Calculated properties

| crystal | system | method | result |
|---|---|---|---|
| SiO adsorbate on W(110) | - | rev-vdW-DF2 | nearest-neighbour O_ads–W_surf distance 2.13 Å; nearest-neighbour Si_ads–W_surf distance 2.50 Å; r(O–Si) within the adsorbate 1.77 Å |
| tricarbonyl(2,3-dimethylbutadiene)ruthenium adsorbed on bare monoclinic WO3(001) | molecularly adsorbed at 0.92 per nm² | r2SCAN+rVV10 | shortest interfacial O-W bond, adsorbate O to substrate W 2.55 Å; largest change in d(Ru–C) from the free to the adsorbed molecule 0.032 Å; largest change in d(C–O) from the free to the adsorbed molecule 0.015 Å |